2H-Ag (0001) surface, 9.5 Å film by SCC-DFTB (tight binding) → N(E) within ~0.2 eV of E$_F$ 0.357 states/eV per atom
TiTaCo2Si2 (space group Pmn21), (100) surface, 3.6 Å film by DFT-PBE → N(E) within ~0.2 eV of E$_F$ 0.940 states/eV per atom
SrCu$_2$As$_2$ (101) surface (space group I4/mmm), 11.6 Å film by RPBE → N(E) within ~0.2 eV of E$_F$ 0.347 states/eV per atom
Ag2CuSn (space group Pmmn), (100) surface, 7.1 Å film by RPBE → N(E) within ~0.2 eV of E$_F$ 0.333 states/eV per atom
LaPd$_2$In (10$\bar{1}$0) surface (space group P6$_3$/mmc), 12.0 Å film by DFT-PBE → N(E) within ~0.2 eV of E$_F$ 0.613 states/eV per atom
Co$_2$Cu (001) surface (space group C2/m), 11.3 Å film by DFT-PBEsol → N(E) within ~0.2 eV of E$_F$ 0.982 states/eV per atom, spin polarization near the Fermi level -66.15 %, maximum site-projected spin moment 1.824 Bohr magnetons
CaBi2 (space group Cmcm), (001) surface, 11.3 Å film by r²SCAN+rVV10 → N(E) within ~0.2 eV of E$_F$ 0.633 states/eV per atom
Hf$_2$ZrC$_3$ (space group P$\bar{3}$m1) by r²SCAN+rVV10 → N(E) within ~0.2 eV of E$_F$ 0.122 states/eV per atom
BeZrB (11$\bar{2}$0) surface (space group P$\bar{6}$m2), 5.1 Å film by DFT-PBEsol → N(E) within ~0.2 eV of E$_F$ 0.514 states/eV per atom
MnP-type PtSi (001) surface, 5.9 Å film by DFT-r2SCAN → N(E) within ~0.2 eV of E$_F$ 0.495 states/eV per atom
NiCdSn2 (space group P-3m1), (10-10) surface, 3.7 Å film by vdW-DF2 → N(E) within ~0.2 eV of E$_F$ 1.135 states/eV per atom
YHg (110) surface (space group Pm$\bar{3}$m), 15.6 Å film by DFT-r2SCAN (remark: doubtful) → N(E) within ~0.2 eV of E$_F$ 0.824 states/eV per atom
TaSi2, (001) film, about 9 Å thick, with Hf for the outermost Ta by LDA (VWN) → N(E) within ~0.2 eV of E$_F$ 0.549 states/eV per atom
PdNiAgIn2 (space group P3m1) by PW91 → N(E) within ~0.2 eV of E$_F$ 0.515 states/eV per atom
WMo$_6$ (space group R$\bar{3}$) by DFT-PBE → N(E) within ~0.2 eV of E$_F$ 0.609 states/eV per atom
L10 MnGa (110) surface, 11.3 Å film by DFT (LDA) → N(E) within ~0.2 eV of E$_F$ 0.660 states/eV per atom, spin polarization near the Fermi level -20.95 %, maximum site-projected spin moment 3.428 Bohr magnetons
1T-PtSe2 (space group P-3m1), sheet, 4 layers by DFT-PBE (remark: doubtful) → N(E) within ~0.2 eV of E$_F$ 0.189 states/eV per atom
Ni$_2$AgSn (110) surface (space group Fm$\bar{3}$m), 4.3 Å film by DFT-PBEsol → N(E) within ~0.2 eV of E$_F$ 0.527 states/eV per atom
L12 AlCu$_3$ (111) surface (space group Pm$\bar{3}$m), 6.4 Å film by DFT-PBEsol (remark: doubtful) → N(E) within ~0.2 eV of E$_F$ 0.522 states/eV per atom
WMoSi$_4$ (001) surface (space group I4$_1$/amd), 7.8 Å film by DFT-PBE → N(E) within ~0.2 eV of E$_F$ 0.467 states/eV per atom
LaSbTe (space group P4/nmm) by DFT-PBEsol (remark: doubtful) → N(E) within ~0.2 eV of E$_F$ 0.215 states/eV per atom
NiGaS2Br2 (space group Pmm2), sheet, 1 layer by DFT (LDA) (remark: doubtful) → N(E) within ~0.2 eV of E$_F$ 0.492 states/eV per atom, maximum site-projected spin moment 0.032 Bohr magnetons
B2 NiAl by revPBE → N(E) within ~0.2 eV of E$_F$ 0.439 states/eV per atom, average electron speed at the Fermi level 6.734 10⁵ m/s
tetragonal WSi$_2$ (110) surface (space group I4/mmm), 11.3 Å film by AM05 → N(E) within ~0.2 eV of E$_F$ 0.452 states/eV per atom